Calculated properties

Task: estimate the HSE06@PBE result for the alpha-MgH2(0 0 1) surface (9.0 Å film).
Answer: calculated minimum direct energy gap 5.131 eV

Task: estimate the PBE+D3(BJ) result for In substituting for Mo (site 3 of 3) in Mo3ReS8 in Pmm2 (1 in 6).
Answer: average DOS within approximately ±0.4 eV of the Fermi level 0.467 states/eV per atom